crystal, space group, method, remark, density [g/cm³]
Y2AlVO6, P21/c, r²SCAN+U, -, 5.44
monoclinic Pt7Ni5, "C2, monoclinic", r2SCAN meta-GGA, -, 16.9
LaAgZnF6, P42nm, r2SCAN meta-GGA, -, 4.91
orthorhombic AlCa4, "Ibam, orthorhombic", r2SCAN meta-GGA, -, 1.66
orthorhombic Co2Y3Si7, "Amm2, orthorhombic", r2SCAN meta-GGA, -, 4.86
monoclinic TaTi3O8, "P2, monoclinic", r²SCAN+U, -, 5.82
UMn2Ge2, I4/mmm, r2SCAN meta-GGA, -, 8.97
orthorhombic Sn6MgSr, "Amm2, orthorhombic", r2SCAN meta-GGA, -, 5.91
cubic AuCo6Y12, "Im-3, cubic", r2SCAN meta-GGA, -, 5.96
Bi3S4, R-3m, r²SCAN+rVV10, elastically unstable, 6.84
CuC8H16S4I, I4, r²SCAN+rVV10, -, 2.24
orthorhombic MoSc3O7, "C222_1, orthorhombic", r²SCAN+U, -, 4.54